First-principles data

Calculations on Zn3Ru2La2 [C2/m, no. 12] with r2SCAN yield an average La Bader charge of 1.28 e, an average Ru Bader charge of -1.00 e and an average Zn Bader charge of -0.19 e. With r2SCAN, we obtain for InNi2Nb2 [P4/mbm, no. 127] an enthalpy of formation of -0.18 eV per atom. Calculations on MgPd15Cu4 [P4/mmm] with r2SCAN yield a mean atomic volume of 14.3 Å3/atom. Calculations on InSr [Fdd2, no. 43] with r2SCAN (remark: metallic, and in good metals electrons carry most of the heat) yield a B/G of 1.49, a vl of 3.40 km s⁻¹, a transverse sound velocity of 2.02 km s⁻¹, a mean sound speed of 2.24 km s⁻¹, a T_Debye of 205 K and a theoretical minimum κL of 0.39 W/(m·K).